melt-quenched amorphous InGaZnO4 (quench rate 270 K/ps), O atom (neighbours Ga at 1.99 Å (which has 5 O), In at 2.07 Å (5 O), In at 2.07 Å (4 O); 3.12 Å from the defect) at an O vacancy holding one H (charge +1; as H on metal; the missing O was bonded to 2 In, 1 Ga and 1 Zn; nearest metals In at 2.0 Å, Zn at 2.2 Å, In at 2.8 Å, Ga at 3.3 Å and Ga at 3.5 Å); DFT-r2SCAN (remark: such values missed their lab check; a learned potential made the glass; includes a lasting rearrangement of the glass); ¹⁷O quadrupolar coupling constant C_Q 5.39 MHz; quadrupolar asymmetry parameter ηQ 0.41
the reaction SiCl3F* → SiCl2F* + Cl* on Co/Si-terminated CoSi(100); harmonic transition-state theory on rev-vdW-DF2 (remark: this method missed its lab check on barriers; DFT didn't follow the whole path); lg(k_fwd/s⁻¹) at 200 °C 8.9; lg(k_fwd/s⁻¹) at 300 °C 9.5; lg(k_fwd/s⁻¹) at 400 °C 9.9; log10 kb (s⁻¹ per site, unit coverages) at 300 °C -0.7; log10 of the reaction probability per incident gas molecule at 300 °C -2.1
reaction Mo((CH3)3CN)2(N(CH3)2)2* → Mo(CH3C(CH2)(CH3)N)((CH3)3CN)(N(CH3)2)2* + H* on Si-terminated Mo3Si(110); optB88-vdW//rev-vdW-DF2 (remark: the same calculation in rev-vdW-DF2 missed its lab check); forward barrier Ea,fwd, referenced to the adsorbed reactant 1.70 eV; transition-state level on the energy profile, with the gas-phase reactant as zero -1.48 eV
dissociative electron capture by gaseous CH3CF3 to give CF3CH2 + H⁻, parent molecule: 1,1,1-trifluoroethane; B2GP-PLYP-D3(BJ)//ωB97X-D3(BJ) (remark: not checked against measurements); thermochemical threshold at 0 K 3.90 eV
Y3Rh2Si3 (Cmcm), r2SCAN structure, axes a < b < c; r2SCAN+SOC + Boltzmann transport with a constant mean free path (remark: not checked against measurements); orbital MR (B ⊥ I, Bλ = 100 T nm, three-axis average) 1.9 %; orbital MR (B ⊥ I, Bλ = 1000 T nm, three-axis average) 53 %; orbital Δρ∥/ρ0 averaged over three axes at Bℓ = 100 T·nm 0.62 %; orbital Δρ∥/ρ0 averaged over three axes at Bℓ = 1000 T·nm 9.2 %
H on O's site in a stack of amorphous Al2O3 between Ru(0001) electrodes, interface 1, 1.1 Å from the electrode's outermost plane, site bonded to 2 Al and 1 Ru, 10.5×10¹³ /cm²; DFT-HSE06 (remark: one site in one model; the defect moves or rebonds away from this site; run without spin; not checked against measurements); defect formation energy at the electrode Fermi level, referenced to H2 and O2 molecules 2.94 eV
Si dangling bond (backed by two O and one Si) with added NH2 near the interface of SiO2 on Si(110), at a depth of 1.4 Å in amorphous SiO2 from interface 1; DFT-r2SCAN (remark: one site in one model; shallow levels aren't counted; a lower structure may be missing); stable charge q for EV ≤ EF ≤ EC of Si 0.00 e
amorphous In-Ga-Zn-O (In:Ga:Zn = 10:1:1), O atom (bonded to 3 In and 1 Zn; 3.37 Å from the defect) at interstitial H (charge -1; as a hydroxyl; nearest metals In at 2.4 Å, In at 2.5 Å, In at 2.6 Å, In at 2.7 Å and In at 2.9 Å); HSE06 on r2SCAN geometries (remark: such values missed their lab check; a learned potential made the glass; the structure isn't a minimum in HSE06; it may ionize in a larger cell; metals trap two of the electrons, and in HSE06 such forms are almost never as stable as charge +1; includes a lasting rearrangement of the glass); ¹⁷O quadrupolar coupling constant C_Q -1.89 MHz